Computed values

cubic CoZnSb (space group F-43m, #216), P substituting for Sb ($\mathrm{P_{Sb}}$), sublattice concentration 1/8 by rMS-RPBEl (remark: doubtful: it includes the strain energy of another functional's geometry) => substitution energy 0.1 eV